Simulation summary

Task: estimate the r²SCAN+U result for SrHfB2O6 (R-3).
Answer: magnetic moment 0.00 μB/atom

Q: What does r²SCAN give for TaMg$_{2}$O$_{3}$F$_{3}$ (Cm)?
A: The mass density is 5.19 g cm⁻³ and the atomization energy per atom is 5.92 eV/atom.

Task: estimate the HSE06 result for TiAuAl (F-43m).
Answer: computed minimum direct energy gap 1.23 eV

Task: estimate the PBE with spin-orbit coupling in second variation result for NiCo$_{4}$Y (P6/mmm).
Answer: magneto-crystalline anisotropy coefficient K within GGA-PBE 2.86 MJ/m³, E$_{MCA}$ per magnetic atom from DFT-PBE 0.293 meV and m$_{orb}$ of the most magnetic atom (PBE) 0.115 Bohr magnetons

Task: estimate the HSE06 result for RbFeC$_{2}$O$_{6}$ (R$\bar{3}$m).
Answer: ΔH$_{f}$ -1.63 eV/atom

Q: What does r²SCAN give for TbKO$_{2}$ (R$\bar{3}$m) (remark: 4f moments left out)?
A: The magnetic moment is 0.00 μB/atom.

Q: What does r²SCAN give for AgMo2O6 (Pmmn)?
A: The magnetic moment is 0.00 μB/atom.

Q: What does r²SCAN give for OsAsTe (P2$_{1}$/c)?
A: The ε$_{∞}$ (r2SCAN) is 16.21.

Q: What does r²SCAN give for YPtIn (P-62m)?
A: The bulk modulus K is 110 GPa.

Q: What does r²SCAN+U give for TcVF$_{6}$ (C2/m)?
A: The magnetic moment is 0.00 μB/atom.

Task: estimate the r²SCAN result for RuLiO$_{2}$ (Pnnm).
Answer: computed bandgap 0.00 eV

Task: estimate the r²SCAN with spin-orbit coupling result for Lu$_{2}$PbSe$_{4}$ (Cmc2$_{1}$).
Answer: Rashba coupling strength α$_{R}$ at the bottom of the conduction band in r2SCAN 0.06 eV Å, fraction of the CBM spin texture along a single axis (r2SCAN) 99 %, r2SCAN overall share of conduction-band-edge spins along a single axis 99 % and ΔE$_{valley}$ (VBM, r2SCAN) 0.000 meV